Simulation summary

formula  symmetry  method  average volume per atom [Å3/atom]
Na3ScCr2Te6  C2/m  r²SCAN+rVV10  26.8
CuAuAl  I4mm  r2SCAN  14.4
Sc4SbAsTe2  No. 10  r2SCAN  24.3
Zn4RhMn  No. 71  r2SCAN  13.7
Tutton salt K2Zn(SeO4)2·6H2O  -  r2SCAN  11.1
Bi4KF13  No. 82  r2SCAN  14.4
CdAt2  No. 164  r²SCAN+rVV10  38.6
C14H13PS  No. 4  r²SCAN+rVV10  10.1
Hf4In5Al2  P2/m  r2SCAN  20.7
Ca2Ga3Sn  Cm  r2SCAN  22.9
C4H8Br2N4Zn  No. 14  r²SCAN+rVV10  12.3
UPr2Rb2Se6  No. 12  r²SCAN+rVV10  34.8
AlInAu14  No. 38  r2SCAN  17.6
TiCr4La4BaO15  No. 65  r²SCAN+U  11.9
YZrRh  P-62m  r2SCAN  22.2
WNaRb2F6  No. 225  r²SCAN+U  16.1
Hg2TlRbSe4  No. 23  r²SCAN+rVV10  31.6
Al4Pd2RhLa  No. 166  r2SCAN  18.0
UPaSrS6  No. 163  r²SCAN+rVV10  28.1
Sr2GeS8O28  No. 14  r2SCAN  14.4
SnBaTe3  No. 12  r²SCAN+rVV10  38.7
IrRh2Hf  No. 123  r2SCAN  15.1
Ga3PdLa2  No. 194  r2SCAN  21.0
RbLiSO3·2H2O  No. 8  r2SCAN  11.9